{"formula": "monoclinic IGZO", "sg": "P2/m", "case": "nitrogen-fluorine pair (N_O–F_O), an ordered alloy", "xc": "hybrid DFT (HSE06)", "remark": "F_O–N_O(+4) may not be converged", "transition level ε(+4/+3) measured from the VBM [eV]": 0.19, "transition level ε(+4/+3) measured down from the CBM [eV]": 2.79}